DFT results

formula	symmetry	system	theory	remark	mean phonon-defect scattering rate from the mass change alone (2 THz) [ns⁻¹]	mean phonon-defect scattering rate from the mass change alone (3 THz) [ns⁻¹]	mean phonon-defect scattering rate from the mass change alone (4 THz) [ns⁻¹]	mean phonon-defect scattering rate from the mass change alone (6 THz) [ns⁻¹]	mean phonon-defect scattering rate from the mass change alone (8 THz) [ns⁻¹]	mean phonon-defect scattering rate from the mass change alone (12 THz) [ns⁻¹]
3C-SiC	F-43m	Br on C's site, charge +3, no free-carrier scattering, 1e20 defects/cm³	r²SCAN + T-matrix and Boltzmann transport	this method missed its lab check on dopants that give free carriers	0.45	3.1	16	260	110	63